DFT results

1. elementary step CH3C(CH3)CH3* + * → CH3C(CH2)CH3* + H* on Ru(10-15): RPBE//rev-vdW-DF2 forward activation barrier from the adsorbed reactant 0.04 eV
2. reaction Rh(MeCp)* → Rh(cyclo[C(CH2)CHCHCHCH])* + H* on Rh(211): rev-vdW-DF2 (remark: this method missed its lab check) forward activation barrier from the adsorbed reactant 0.55 eV
3. reaction Ir(EtCp)(cod)* → Ir(cod)* + (EtCp)* on Ir(111) precovered with 3.7 NH per nm², 1.61 nm² cell, cod: 1,5-cyclooctadiene: rev-vdW-DF2 (remark: this method missed its lab check on clean surfaces' barriers; the search may have missed a lower arrangement of the layer; the saddle is mainly another motion than the bond's breaking) forward activation barrier from the adsorbed reactant 1.42 eV
4. the reaction Si(CH3)(N(CH3)2)* → N(CH3)2* + SiCH3* on Mo(110): RPBE//rev-vdW-DF2 forward activation barrier from the adsorbed reactant 0.24 eV
5. the reaction Co(cyclo[CCHCHCHCH])(Cp)* → Co(Cp)* + cyclo[CCHCHCHCH]* on Al/Co-terminated CoAl(110): r²SCAN+rVV10//rev-vdW-DF2 (remark: the same calculation in rev-vdW-DF2 missed its lab check; the energy of spin polarization is rev-vdW-DF2's; the program warned about an electronic state; the slab's lower magnetic state isn't used) forward activation barrier from the adsorbed reactant 0.95 eV
6. SiCl2F* → SiClF* + Cl* on the Si-terminated (10-11) surface of hexagonal MoSi2: rev-vdW-DF2 (remark: this method missed its lab check; the saddle has no imaginary mode on a rigid slab) forward activation barrier from the adsorbed reactant 0.08 eV
7. reaction Ni(CH2CHCH2)(Cp)* → Ni(CH2CHCH2)* + (Cp)* on Al/Ni-terminated NiAl(110) precovered with 12.8 Al per nm², periodic surface cell of 0.94 square nanometres: optB88-vdW//rev-vdW-DF2 (remark: the same calculation in rev-vdW-DF2 missed its lab check on clean surfaces' barriers; DFT didn't follow the whole path) forward activation barrier from the adsorbed reactant 0.46 eV, saddle-point energy with respect to the gaseous reactant -0.41 eV
8. reaction TiCpCl2* → TiCl2* + (Cp)* on N/Ti-terminated TiN(100): optB88-vdW//rev-vdW-DF2 (remark: the same calculation in rev-vdW-DF2 missed its lab check; DFT didn't follow the whole path) forward activation barrier from the adsorbed reactant 1.14 eV
9. the reaction CH3NH2* → CH2NH2* + H* on Si-terminated C54-TiSi2(111): optB88-vdW//rev-vdW-DF2 (remark: the same calculation in rev-vdW-DF2 missed its lab check; the barrier may be too low, as DFT didn't follow the whole path) forward activation barrier from the adsorbed reactant 1.43 eV, saddle-point energy with respect to the gaseous reactant 0.56 eV
10. elementary step MoO(NH)Cl* → MoO(HCl)N* on β-Mo2N(001) with Mo/N termination: optB88-vdW//rev-vdW-DF2 (remark: the same calculation in rev-vdW-DF2 missed its lab check) forward activation barrier from the adsorbed reactant 2.52 eV
11. cyclo[CH(SiI3)CHCHCHCH]* -> cyclo[CH(SiI2)CHCHCHCH]* + I* on Si-terminated TaSi2(10-12): optB88-vdW//rev-vdW-DF2 (remark: the same calculation in rev-vdW-DF2 missed its lab check) forward activation barrier from the adsorbed reactant 0.83 eV, saddle-point energy with respect to the gaseous reactant -0.65 eV
12. transfer of the P(CH3)3 ligand from adsorbed Cu(P(CH3)3) to the Cu(111) surface, giving Cu* and P(CH3)3*: RPBE//rev-vdW-DF2 forward activation barrier from the adsorbed reactant 1.05 eV